Simulation summary

At the HSE06 (partly with r2SCAN force constants) + T-matrix and Boltzmann transport level, an Au-for-Si substitution in β-silicon nitride (charge -3, Au relaxed off the site, no free-carrier scattering, 1e20 defects/cm³, averaged over directions) (remark: the same calculation in r2SCAN missed its lab check on dopants that give free carriers; the defect's scattering is probably a little low; this method makes the pure crystal's conductivity far too high) shows a lattice thermal conductivity at 300 K with defect scattering from force-constant changes only of 68.2 W m⁻¹ K⁻¹.
At the r2SCAN+rVV10 level, a pseudomorphic Pt overlayer on Al(110) shows a lattice mismatch strain with respect to the film's own fcc (110) (positive for a film in tension) of 1.6 %.
According to B2GP-PLYP-D3(BJ)//ωB97X-D3(BJ), ion-pair production in the gas phase (e + SeOF₃ → SeF₃⁺ + O⁻ + e) (remark: not checked against measurements) has a minimum energy thermochemically required for the reaction at 0 K of 9.99 eV.
At the DFT (LDA) level, Al-substituted polar orthorhombic ZrO₂ with Al on 6.25% of cation sites and 1.56% of the O sites vacant to compensate it ((001) film at -2% biaxial strain, one quasi-random Zr30Al2O63 cell, uniform polarization reversal with oxygen crossing the cation planes, through Pbcm) (remark: not checked against measurements) shows an activation barrier for ferroelectric switching of 117.3 meV per formula unit, a relative energy of the reversed state (initial state = 0, dopants not redistributed) of 22.1 meV per formula unit and a Ps = ΔP/2 along the c axis of 67.5 μC/cm².
According to RPBE, silicon solute at the Σ5 (210)[001] coincidence-site-lattice symmetric tilt boundary in bcc molybdenum (one solute atom per 0.89 nm²) (remark: only its sign in r2SCAN was checked against measurements) has a Rice-Wang change in work of separation per solute atom, solute left in its as-cleaved position (negative if embrittling) of -0.22 eV.
According to transition-state theory on RPBE//r2SCAN+rVV10, the ligand transfer F* + Hhfac → hfac* + HF, which hands hfac to a top Zr atom (originally bonded to 5 F and 3 O) on surface-fluorinated monoclinic ZrO₂(1̄11) (F coverage: 18.0 atoms/nm²) (1.33 nm² cell) (remark: r2SCAN+rVV10 missed its lab check on barriers; a lower path may exist; the starting site has a lower form; the surface is metastable, as it has a lower form) has a log10 of the gas-surface reaction rate per open site in s⁻¹ at 1 Torr and 150 °C, gas phase as the initial state of -26.4, a log10 of the gas-surface reaction rate per open site in s⁻¹ at 1 Torr and 250 °C, gas phase as the initial state of -21.5 and a log10 of the gas-surface reaction rate per open site in s⁻¹ at 1 Torr and 350 °C, gas phase as the initial state of -18.0.
At the RPBE//rev-vdW-DF2 level, the CCHCHCO + O → CCCHCO + OH reaction with all species adsorbed on W(110) (remark: not checked against measurements) shows a reaction energy with each species adsorbed separately of 1.29 eV.
At the LAK on r2SCAN geometries level, an In atom (neighbours O at 2.04, 2.06, 2.06 and 2.06 Å; nearest metal Zn at 3.08 Å; 2.31 Å from the defect) at an O vacancy (charge +2; the missing O was bonded to 2 In and 2 Zn; nearest metals In at 2.2 Å, Zn at 2.2 Å, Zn at 2.2 Å, In at 2.3 Å and Zn at 3.6 Å) in amorphous In-Ga-Zn-O (In:Ga:Zn = 5:1:6) (remark: such values missed their lab check, which had only other elements; a learned potential made the glass; includes a lasting rearrangement of the glass) shows a ¹¹⁵In quadrupole coupling C_Q (eQV_zz/h) of 243 MHz and an EFG asymmetry parameter η of 0.46.
According to DFT-r2SCAN, the Te–vacancy pair in diamond cubic silicon (net spin 1 μB at charge +1 and 2 μB at charge 0) (remark: the spin is unsure; this method missed its lab check) has an E(+1/0) - E_VBM of 0.27 eV and a donor ionization energy (+1/0) of 0.50 eV.
According to PW6B95-D3(BJ)//ωB97X-D3(BJ), the GaF₂I···AlFI₂ product complex formed by gas-phase ligand exchange between GaF₃ and AlI₃ (singlet) (remark: not checked against measurements) has a ΔH(298 K) relative to separated reactants of -266.0 kJ/mol.
According to ωB97M-V/SMD//B3LYP-D4, hydrolysis of the Ge–Si bond in the SiGe cluster model Ge(GeH₃)(SiH₃)(OH)-SiH₃ by H2O in aqueous solution (3 further explicit waters, in pure water, direct path with no adduct) (remark: this method missed its lab check) has an electronic energy of the reactant complex relative to the isolated reactants of -33.8 kJ/mol, an electronic energy of the transition state relative to the separated reactants (Ge-O forms, Ge-Si breaks and H transfer) of 122.7 kJ/mol and a ΔE_elec of the product complex vs. separated reactants of -37.8 kJ/mol.
According to DFT-HSE06, N in an interstitial position in beta-gallium oxide (net spin 1 μB at charge 0 and 0 μB at charge -1, in a metastable form at charge -1) has an acceptor ionization energy (0/-1) of 3.78 eV and an E_CBM - E(0/-1) of 0.43 eV.
According to transition-state theory on r2SCAN+rVV10, the reaction Si-O + HBr → Si-Br + H-O of one molecule with one Si-O bond in amorphous SiO2 (at one 1.62 Å bond picked for a low product, with the attacked Si bonded to 4 O, and the leaving O to 2 Si at an angle of 143° to the bond) (remark: not checked against measurements; a learned potential made the glass; may be several orders of magnitude too high; no tunnelling or back reaction) has an intrinsic rate constant at 25 °C with the molecule in place at the bond (log10 of the value in s⁻¹) of -13.2 and a base-10 logarithm of the per-bond reaction rate in s⁻¹ under equilibrium with the gas phase (p = 1 bar, T = 25 °C) of -15.1.
According to HSE06 on r2SCAN+rVV10 geometries, rock-salt Al₀.₆₇Sc₀.₃₃N doped with 8.33 at.% In (cation basis) (stress-free, one quasi-random Al28Sc16In4N48 cell) (remark: the same calculation in r2SCAN+rVV10 missed its lab check) has an energy relative to the wurtzite phase of 166.1 meV per formula unit.
At the DFT-HSE06 level, missing O atom near the interface of amorphous HfO₂ with amorphous Al₂O₃ (5.1 Å into the amorphous Al2O3 from interface 2, at a site bonded to 3 Al) (remark: one site in one model; a metastable level; not converged with the cell's size; this method missed its lab check; includes rebonding) shows a vertical CTL (+1 → 0) referenced to the VBM of a-HfO₂ of 4.77 eV, a reorganization energy in the final charge state, q = +1 → 0 of 1.48 eV, a vertical CTL (0 → +1) referenced to the VBM of a-HfO₂ of 1.46 eV, a reorganization energy in the final charge state, q = 0 → +1 of 1.83 eV and a mass-weighted atomic displacement on charge capture or emission, ΔQ (+1/0) of 11.8 amu^½ Å.
According to r2SCAN+rVV10//rev-vdW-DF2, the reaction N2O* → NO* + N* on Ru(0001) (remark: the same calculation in rev-vdW-DF2 missed its lab check) has an activation energy from the adsorbed reactant of 0.10 eV and a transition-state energy referenced to the vapor-phase reactant of -1.37 eV.